First-principles data

Compound, System, Functional, Remark, Highest filled level relative to the vacuum (on the atom's side) [eV], Lowest empty level relative to the vacuum (on the atom's side) [eV]
lone molybdenum adatom on suspended monolayer 1H-WS2 with a tungsten monovacancy, "adsorbed state, 80-atom supercell of the sheet", r2SCAN+rVV10, -, -5.96, -4.02
isolated Zr atom on a suspended pristine 1T-PtSe2 monolayer, "adsorbed state, 48-atom supercell of the sheet", HSE06+rVV10 on r2SCAN+rVV10 geometries, the spin state depends on the k-mesh, -4.16, -3.70
one Sc atom on free-standing pristine monolayer 1H-WS2, "where it lands, in a periodic sheet of 81 atoms", r2SCAN+rVV10, -, -3.80, -3.60
"free-standing h-BN monolayer with one B vacancy and one Mo adatom, at 6% biaxial tensile strain", "adsorbed state, 71-atom supercell of the sheet", HSE06+rVV10 on r2SCAN+rVV10 geometries, -, -5.22, -1.99
"one sodium atom on a free-standing, defect-free hexagonal BN monolayer", "adsorbed state, 72-atom supercell of the sheet", HSE06+rVV10 on r2SCAN+rVV10 geometries, -, -3.21, -1.83
single W atom on free-standing ML 1T-HfS2 with a top-bottom S vacancy pair at the shortest possible separation, "adsorbed state, 46-atom supercell of the sheet", HSE06+rVV10 on r2SCAN+rVV10 geometries, the spin state depends on the k-mesh, -5.01, -4.65
one Cu atom adsorbed on 6% biaxially tensile-strained free-standing pristine monolayer 1H-WSe2, "adsorbed state, 81-atom supercell of the sheet", r2SCAN+rVV10, the spin state depends on the k-mesh, -4.49, -4.39
"single Y atom on free-standing ML 1H-MoS2 with an in-plane S divacancy, both vacancies in the top face at adjacent sites", "adatom arriving from the upper side, at its relaxed position, 79-atom periodic layer", r2SCAN+rVV10, -, -5.11, -4.46
"one Ta atom on free-standing monolayer h-BN with a single B vacancy, at 6% biaxial tension", "where it lands, in a periodic sheet of 71 atoms", HSE06+rVV10 on r2SCAN+rVV10 geometries, -, -3.89, -1.84
Fe (single atom) / free-standing pristine 1L 1H-MoS2, "adsorbed state, 81-atom supercell of the sheet", HSE06+rVV10 on r2SCAN+rVV10 geometries, -, -5.18, -4.03
"free-standing monolayer h-BN with a four-atom hole (one N and its three neighbours) whose 6 rim atoms each carry one H, plus one adsorbed Li atom", "adsorbed state, 74-atom supercell of the sheet", HSE06+rVV10 on r2SCAN+rVV10 geometries, -, -3.16, -1.84
isolated Ag atom on a suspended pristine 1T-HfS2 monolayer, "adsorbed state, 48-atom supercell of the sheet", HSE06+rVV10 on r2SCAN+rVV10 geometries, the spin state depends on the k-mesh, -4.71, -4.47